DFT results

When cubic boron monoarsenide [F-43m, no. 216] (RTA, 300 K) is calculated with r2SCAN + Boltzmann transport (3- and 4-phonon and isotope scattering), the phonon mean free path at 10% cumulative thermal conductivity is 480 nm, the phonon mean free path at 50% cumulative thermal conductivity is 880 nm and the phonon mean free path at 90% cumulative thermal conductivity is 1500 nm. We ran PBEsol (partly with r2SCAN force constants) + Boltzmann transport (3- and 4-phonon and isotope scattering) on C [Fd-3m] (300 K, relaxation-time approximation) and found that its phonon mean free path at 10% cumulative thermal conductivity is 240 nm, its phonon mean free path at 50% cumulative thermal conductivity is 530 nm and its phonon mean free path at 90% cumulative thermal conductivity is 14000 nm. When 3C-carborundum (RTA, 300 K) is calculated with PBEsol (partly with r2SCAN force constants) + Boltzmann transport (3- and 4-phonon and isotope scattering), the phonon mean free path at 10% cumulative thermal conductivity is 77 nm, the phonon mean free path at 50% cumulative thermal conductivity is 570 nm and the phonon mean free path at 90% cumulative thermal conductivity is 13000 nm. We ran HSE06 (partly with r2SCAN force constants) + Boltzmann transport (3- and 4-phonon and isotope scattering) on periclase (magnesium monoxide) (RTA, 300 K) and found that its phonon mean free path at 10% cumulative thermal conductivity is 6.6 nm, its phonon mean free path at 50% cumulative thermal conductivity is 41 nm and its phonon mean free path at 90% cumulative thermal conductivity is 2000 nm. We ran PBEsol (partly with r2SCAN force constants) + Boltzmann transport (3- and 4-phonon and isotope scattering) on wurtzite gallium mononitride [P6_3mc, no. 186] (RTA, 300 K) and found that its phonon mean free path at 10% cumulative thermal conductivity is 70 nm, its phonon mean free path at 50% cumulative thermal conductivity is 350 nm and its phonon mean free path at 90% cumulative thermal conductivity is 4900 nm. When germanium-I (RTA, 300 K) is calculated with r2SCAN + Boltzmann transport (3- and 4-phonon and isotope scattering), the phonon mean free path at 10% cumulative thermal conductivity is 28 nm, the phonon mean free path at 50% cumulative thermal conductivity is 310 nm and the phonon mean free path at 90% cumulative thermal conductivity is 8700 nm. We ran r2SCAN + Boltzmann transport (3- and 4-phonon and isotope scattering) on zinc-blende aluminium antimonide (RTA, 300 K) and found that its phonon mean free path at 10% cumulative thermal conductivity is 72 nm, its phonon mean free path at 50% cumulative thermal conductivity is 350 nm and its phonon mean free path at 90% cumulative thermal conductivity is 2600 nm.